Simulation summary

InGaZnO4 (amorphous), O atom (bonded to 2 In and 1 Ga; 3.07 Å from the defect) at an O vacancy holding one H (charge -1; as H on metal; the missing O was bonded to 2 In and 1 Zn; nearest metals In at 1.9 Å, Zn at 2.2 Å, In at 2.2 Å, Ga at 3.3 Å and Ga at 3.6 Å) by DFT (r2SCAN) (remark: such values missed their lab check; a learned potential made the glass; it may ionize in a larger cell; metals trap two of the electrons, and in HSE06 such forms are almost never as stable as charge +1; includes a lasting rearrangement of the glass) -> C_Q (e²qQ/h) of ¹⁷O 5.13 MHz, quadrupole asymmetry parameter η 0.28
amorphous InGaZnO_x (In/Ga/Zn molar ratio 2/1/1), O atom (neighbours Zn at 1.95 Å (which has 4 O), In at 2.03 Å (6 O), In at 2.06 Å (5 O); 2.58 Å from the defect) at interstitial H (charge -1; as H on metal; nearest metals Ga at 1.6 Å, In at 2.1 Å, Ga at 2.9 Å, Ga at 3.3 Å and Ga at 3.7 Å) by HSE06 on r²SCAN geometries (remark: such values missed their lab check; a learned potential made the glass; usually not the lowest form at this charge; includes a lasting rearrangement of the glass) -> C_Q (e²qQ/h) of ¹⁷O 5.47 MHz, quadrupole asymmetry parameter η 0.50